Simulation summary

GGA-PBEsol gives diffusion of the pair of substitutional Cl and a vacancy on Ni sites along the (011) twin boundary in MnP-type NiSi (remark: not checked against measurements; may depend on the cell's width; the defect's lowest form includes an antisite, and might come apart) a segregation energy referenced to the identical defect in bulk NiSi (negative values favor segregation) of -0.60 eV.